With binary-encounter-Bethe (BEB) theory on Hartree-Fock orbitals with an ωB97M-V threshold, we obtain for gaseous BCl2I (name: dichloroiodoborane) (remark: not checked against measurements) an electron-impact TICS at 10 eV of 0.0141 Å², an electron-impact TICS at 12 eV of 0.622 Å², an electron-impact TICS at 15 eV of 2.23 Å², an electron-impact TICS at 20 eV of 5.34 Å², an electron-impact TICS at 30 eV of 9.31 Å² and an electron-impact TICS at 50 eV of 12.1 Å². With PBEsol, we obtain for a substitutional Cr impurity (CrIr) in iridium (Ir) in Fm-3m (remark: it's magnetic in only some functionals) a local magnetic moment of the Cr defect atom, positive when parallel to the cell's total moment of 0.00 μB. Calculations on the isolated neutral Ge–In diatomic system (lowest electronic state found, head-on collision, by centre-of-mass energy) with scalar-relativistic Hartree-Fock (remark: not checked against measurements; the basis may hold a barely bound electron too tightly) yield an internuclear separation at closest approach for E = 3000 eV of 0.4609 Å. With PBEsol, we obtain for the perovskite compound SrTiO3 ((001) film clamped to the lattice of CaRuO3, space group I4cm) (remark: not checked against measurements) a total-energy difference (strained minus stress-free cell) of 38.3 meV per formula unit, a mean of the two in-plane principal stresses (tension taken as positive) of -5.6 GPa and an ε_biaxial (positive in tension) of -2.17 %.